{"compound": "BaAg2InSn", "space_group": "Imm2", "method": "r2SCAN+SOC", "ΔE_f [eV atom⁻¹]": -0.38}
{"compound": "CsRbK₂I₄", "space_group": "P2/m", "method": "LDA", "ΔE_f [eV atom⁻¹]": -1.79}
{"compound": "AlPS₂Se₂", "space_group": "C2", "method": "PET-OMAD-S+D3(BJ) (machine-learned potential)", "remark": "doubtful: it relaxed to a cell whose proportions differ from the given one's by over 8%", "ΔE_f [eV atom⁻¹]": -0.48}
{"compound": "Ca₂CoNiIn₄", "space_group": "Amm2", "method": "LDA", "remark": "doubtful: it includes the strain energy of another functional's geometry", "ΔE_f [eV atom⁻¹]": -0.32}
{"compound": "Ti₂TaNbC₄", "space_group": "Pmm2", "method": "HSE06", "ΔE_f [eV atom⁻¹]": -0.92}
{"compound": "Ni₃V₂O₈", "space_group": "P1̄", "method": "r2SCAN+rVV10", "ΔE_f [eV atom⁻¹]": -1.90}
{"compound": "Heusler ZrPd₂In", "method": "PBEsol", "ΔE_f [eV atom⁻¹]": -0.73}
{"compound": "HfV2In4", "space_group": "I4/mmm", "method": "r2SCAN-L", "ΔE_f [eV atom⁻¹]": 0.14}
{"compound": "Zn₃SSe₂", "space_group": "Cmc2₁", "method": "PET-OMat-S+D3(BJ) (machine-learned potential)", "ΔE_f [eV atom⁻¹]": -0.72}
{"compound": "TiPdNiIn", "space_group": "F4̄3m", "method": "r2SCAN+rVV10", "ΔE_f [eV atom⁻¹]": -0.48}
{"compound": "ScNaSSe", "space_group": "R3m", "method": "PBEsol", "ΔE_f [eV atom⁻¹]": -1.60}
{"compound": "MgYZn4", "space_group": "P6/mmm", "method": "MACE-MPA-0 (machine-learned potential)", "ΔE_f [eV atom⁻¹]": -0.31}
{"compound": "Ag₃InAl₂Se₆", "space_group": "I4̄", "method": "r2SCAN", "ΔE_f [eV atom⁻¹]": -0.67}
{"compound": "Sb2SSe2", "space_group": "Pnnm", "method": "PBEsol", "ΔE_f [eV atom⁻¹]": -0.22}
{"compound": "H₄SnP₂F₂", "space_group": "C2/m", "method": "rVV10", "ΔE_f [eV atom⁻¹]": -0.67}
{"compound": "Rb₂HfCl₄Br₂", "space_group": "I4/m", "method": "TM", "ΔE_f [eV atom⁻¹]": -2.05}
{"compound": "Zr2S3Se", "space_group": "Pm", "method": "r2SCAN+rVV10", "ΔE_f [eV atom⁻¹]": -1.60}
{"compound": "SrRhO₆I", "space_group": "P312", "method": "r2SCAN+D3(BJ)-ATM", "ΔE_f [eV atom⁻¹]": -1.37}
{"compound": "Sr₅Te₃SSe", "space_group": "Cm", "method": "rMS-RPBEl", "ΔE_f [eV atom⁻¹]": -1.90}
{"compound": "WRe₃S₆Te₂", "space_group": "P3m1", "method": "r2SCAN+rVV10", "ΔE_f [eV atom⁻¹]": -0.34}
{"compound": "TiNb₂Al", "space_group": "P4₂/mmc", "method": "r2SCAN", "ΔE_f [eV atom⁻¹]": -0.24}
{"compound": "In₂B₂AsSb₃", "space_group": "P4̄m2", "method": "MS1", "ΔE_f [eV atom⁻¹]": 0.28}
{"compound": "LiMgHgP", "space_group": "F-43m", "method": "PET-OMat-S (machine-learned potential)", "ΔE_f [eV atom⁻¹]": -0.33}
{"compound": "Ag₂HgSnSTe₃", "space_group": "Cm", "method": "LDA", "ΔE_f [eV atom⁻¹]": -0.14}